DFT results

## Zr₂PtNiGe₂ [R3m]
MACE-MPA-0 (machine-learned potential) results
lowest optical phonon at the zone centre (negative if imaginary): 90.49 cm⁻¹

## RePdO₄ [P2₁/c]
SevenNet-l3i5 (machine-learned potential) results
lowest optical phonon at the zone centre (negative if imaginary): 65.32 cm⁻¹

## TaCu₃ [Fm-3m]
PET-OMAD-S (machine-learned potential) results
lowest optical phonon at the zone centre (negative if imaginary): 153.1 cm⁻¹

## YTaO4 [P-4m2], at 7.5 GPa
r2SCAN results
lowest optical phonon at the zone centre (negative if imaginary): -158.4 cm⁻¹

## ordered In₀.₇₅Ga₀.₂₅As₀.₇₅Sb₀.₂₅ [Amm2]
PBEsol results
lowest optical phonon at the zone centre (negative if imaginary): 39.80 cm⁻¹

## CaNiO3 [Pm-3m]
HSE12s results
lowest optical phonon at the zone centre (negative if imaginary): 118.8 cm⁻¹

## CuC₄N₆ [P4₂/mnm]
PBEsol results
lowest optical phonon at the zone centre (negative if imaginary): -41.82 cm⁻¹

## Cd3SbCl3 [Pm]
PBEsol results
lowest optical phonon at the zone centre (negative if imaginary): 23.00 cm⁻¹

## Cd2Be4Se3Te3 [P3m1]
PET-OMat-S (machine-learned potential) results
lowest optical phonon at the zone centre (negative if imaginary): 25.93 cm⁻¹

## CuFe₂Si [Fm-3m]
BEEF-vdW results
lowest optical phonon at the zone centre (negative if imaginary): 226.8 cm⁻¹

## Ir₂Rh₄Al₃Cd₃ [Pmmm]
PET-OMat-S (machine-learned potential) results
lowest optical phonon at the zone centre (negative if imaginary): 80.99 cm⁻¹

## LiMgPtBi [F-43m]
BLYP results
lowest optical phonon at the zone centre (negative if imaginary): 59.44 cm⁻¹